Crystal, Space group, Case, Functional, Remark, Result
Au2In2Sb, P-3m1, -, LDA, doubtful, density of states within about 0.2 eV of the Fermi level 0.368 states/eV per atom
Ru2IrNi2Al5, P4mm, "+3% uniaxial strain along [100], other dimensions held", HSE06, -, density of states within about 0.2 eV of the Fermi level 0.267 states/eV per atom
Ta2GaC MAX phase, P63/mmc, +2.4% uniaxial strain along [1-100], LDA, -, density of states within about 0.2 eV of the Fermi level 0.413 states/eV per atom
YMoSn, P4/nmm, -, PBEsol, -, density of states within about 0.2 eV of the Fermi level 0.983 states/eV per atom
Nb3W2Al, P4/mmm, -, PBEsol, -, density of states within about 0.2 eV of the Fermi level 0.593 states/eV per atom; shear modulus (Hill average) 85.27 GPa; Young's modulus (Hill average) 224.9 GPa; elastic constant C11 341.6 GPa; elastic constant C12 155.4 GPa; elastic constant C13 142.7 GPa
Sn2PbSi, R3m, -, TM, doubtful: the cell isn't fully relaxed, density of states within about 0.2 eV of the Fermi level 0.204 states/eV per atom
ZrAlN2, I41/amd, on the lattice of NbAlN2, r²SCAN+rVV10, -, density of states within about 0.2 eV of the Fermi level 0.199 states/eV per atom
CoSi, P63/mmc, -, AM05, -, density of states within about 0.2 eV of the Fermi level 0.499 states/eV per atom; mean Fermi velocity 5.301 10⁵ m/s
Nb5Pb, Cmmm, -, OFR2, -, density of states within about 0.2 eV of the Fermi level 0.837 states/eV per atom
Sc2TeS, R3m, "+2% biaxial strain in the (11-20) plane, other dimensions held", r2SCAN, "doubtful: the average over energy may be far from the value at the Fermi level itself, and can even change the other way", density of states within about 0.2 eV of the Fermi level 0.238 states/eV per atom
Sc2Pd2Zn, Immm, on the lattice of Sc2Ni2Zn, MS-PBEl, -, density of states within about 0.2 eV of the Fermi level 0.575 states/eV per atom
SnSi3, Pmma, -, rMS-RPBEl, -, density of states within about 0.2 eV of the Fermi level 0.097 states/eV per atom